According to DFT (PBEsol), Heusler Co2MnGa in Fm-3m (+1.5% uniaxial strain along [110]) has a D(E) averaged from about 0.2 eV below to about 0.2 eV above EF of 0.552 states/eV per atom, a ⟨vF⟩ of 1.929 10⁵ m/s, an electron spin polarization in an energy window around EF of 75.04 %, a largest atomic spin magnetic moment of 2.580 μ_B, a total energy per atom referenced to zero strain of 1.900 meV/atom and a tension-positive uniaxial stress of 3.765 GPa. Experimentally, unstrained Co2MnGa (L21, Fm-3m) has an ordered moment of 3 μB (for Mn). According to DFT (PBEsol), orthorhombic InCuAg2 in Pmm2 has a D(E) averaged from about 0.2 eV below to about 0.2 eV above EF of 0.309 states/eV per atom, an isotropic shear modulus μ (Hill approximation) of 26.58 GPa, a Young's modulus (Voigt–Reuss–Hill average) of 73.89 GPa, a Poisson's ratio from the Hill-averaged bulk and shear moduli of 0.390, a speed of sound (longitudinal, polycrystalline) of 3.846 km/s and a transverse acoustic velocity vT in polycrystalline form of 1.635 km/s. At the DFT (PBE) level, tetragonal PbCdCu2Te4 in I-42m shows a D(E) averaged from about 0.2 eV below to about 0.2 eV above EF of 0.309 states/eV per atom. According to DFT (PBEsol), tetragonal GaGeSbTe4 in I-4m2 has a D(E) averaged from about 0.2 eV below to about 0.2 eV above EF of 0.488 states/eV per atom. According to DFT (PBE), tetragonal NbTiO4 in I-4m2 (on the lattice of NbWO4) has a D(E) averaged from about 0.2 eV below to about 0.2 eV above EF of 0.541 states/eV per atom. According to DFT (PBE), monoclinic NiPdPt2Co2 in C2/m (-0.5% biaxial strain in the (001) plane) has a D(E) averaged from about 0.2 eV below to about 0.2 eV above EF of 1.089 states/eV per atom, an electron spin polarization in an energy window around EF of -59.52 %, a largest atomic spin magnetic moment of 1.934 μ_B, a total energy per atom referenced to zero strain of 0.716 meV/atom and a direction-averaged in-plane stress σip (positive for tension) of -1.677 GPa. At the DFT (PBEsol) level, an ultrathin sheet of Nb2S3Se shows a D(E) averaged from about 0.2 eV below to about 0.2 eV above EF of 0.844 states/eV per atom. At the PBE+D3 level, orthorhombic InBAsSb in Pmm2 (-1% biaxial strain in the (001) plane) shows a D(E) averaged from about 0.2 eV below to about 0.2 eV above EF of 0.447 states/eV per atom and a ⟨vF⟩ of 6.465 10⁵ m/s. At the DFT (PBE) level, Pt2Pd2GeSi3 in Pm (-0.5% biaxial strain in the (001) plane) shows a D(E) averaged from about 0.2 eV below to about 0.2 eV above EF of 0.292 states/eV per atom, a total energy per atom referenced to zero strain of 0.574 meV/atom and a direction-averaged in-plane stress σip (positive for tension) of -0.984 GPa. According to DFT-LDA, rhombohedral Al2Cu3Pt3 in R-3m (on the lattice of Ag3Cu3Al2) has a D(E) averaged from about 0.2 eV below to about 0.2 eV above EF of 0.379 states/eV per atom. At the r2SCAN meta-GGA level, orthorhombic CuAuSb in Pmm2 (-1.5% biaxial strain in the (001) plane) shows a D(E) averaged from about 0.2 eV below to about 0.2 eV above EF of 0.358 states/eV per atom. At the DFT-LDA level, hexagonal MoPI in P-6m2 shows a D(E) averaged from about 0.2 eV below to about 0.2 eV above EF of 0.904 states/eV per atom, an electron spin polarization in an energy window around EF of 56.19 % and a largest atomic spin magnetic moment of 1.534 μ_B. At the RPBE level, tetragonal Pb3Si in P-4m2 shows a D(E) averaged from about 0.2 eV below to about 0.2 eV above EF of 0.319 states/eV per atom and a ⟨vF⟩ of 5.683 10⁵ m/s. At the DFT (PBE) level, Pt4TiSi3 in Pm (-1.6% biaxial strain in the (010) plane) shows a D(E) averaged from about 0.2 eV below to about 0.2 eV above EF of 0.376 states/eV per atom. At the DFT (PBE) level, orthorhombic Ti2WTaSi4 in Pmm2 (+2% biaxial strain in the (100) plane) shows a D(E) averaged from about 0.2 eV below to about 0.2 eV above EF of 0.504 states/eV per atom. At the WC level, B2 CoGa in Pm-3m (-1.2% uniaxial strain along [110]) shows a D(E) averaged from about 0.2 eV below to about 0.2 eV above EF of 0.619 states/eV per atom and a ⟨vF⟩ of 2.723 10⁵ m/s. According to DFT (PBEsol), rhombohedral SnGe3 in R3m (+1% biaxial strain in the (0001) plane) has a D(E) averaged from about 0.2 eV below to about 0.2 eV above EF of 0.074 states/eV per atom, a total energy per atom referenced to zero strain of 1.874 meV/atom and a direction-averaged in-plane stress σip (positive for tension) of 1.268 GPa. According to DFT (PBE), hexagonal VTaC2 in P-6m2 (+2% uniaxial strain along [0001]) has a D(E) averaged from about 0.2 eV below to about 0.2 eV above EF of 0.502 states/eV per atom, a total energy per atom referenced to zero strain of 4.226 meV/atom and a tension-positive uniaxial stress of 7.107 GPa. According to DFT-LDA, trigonal Nb2GeSn in P3m1 has a D(E) averaged from about 0.2 eV below to about 0.2 eV above EF of 0.986 states/eV per atom. According to DFT (PBE), orthorhombic TiWSi2 in Imm2 (+1% uniaxial strain along [001]) has a D(E) averaged from about 0.2 eV below to about 0.2 eV above EF of 0.368 states/eV per atom and a ⟨vF⟩ of 5.090 10⁵ m/s. According to DFT-LDA, cubic PdFe in Pm-3m (remark: not the ground state) has a D(E) averaged from about 0.2 eV below to about 0.2 eV above EF of 1.500 states/eV per atom, a ⟨vF⟩ of 2.656 10⁵ m/s, an electron spin polarization in an energy window around EF of -87.22 % and a largest atomic spin magnetic moment of 2.862 μ_B. Measurements on PdFe (CuAu type, P4/mmm) find an ordered moment of 2.9 μB (for Fe, ordered state). At the DFT (PBE) level, cubic Ti4C3N in Pm-3m (+0.8% biaxial strain in the (001) plane) shows a D(E) averaged from about 0.2 eV below to about 0.2 eV above EF of 0.223 states/eV per atom. At the DFT (PBE) level, Pt3Zn3Sn2 in Pmm2 (-2% biaxial strain in the (010) plane) shows a D(E) averaged from about 0.2 eV below to about 0.2 eV above EF of 0.343 states/eV per atom and a direction-averaged in-plane stress σip (positive for tension) of -2.830 GPa. At the DFT (PBE) level, trigonal NiAu2ScO4 in P-3m1 (remark: not the ground state) shows a D(E) averaged from about 0.2 eV below to about 0.2 eV above EF of 0.311 states/eV per atom, an electron spin polarization in an energy window around EF of 87.36 % and a largest atomic spin magnetic moment of 0.889 μ_B.